| Formula | Symmetry | Method | Cell volume per atom [Å^3/atom] |
|---|---|---|---|
| MgAgInSe3 | Cm | MACE-MPA-0 (machine-learned potential) | 28.4 |
| tetragonal Cu<sub>2</sub>CdGeSe<sub>4</sub> | - | PBEsol | 22.6 |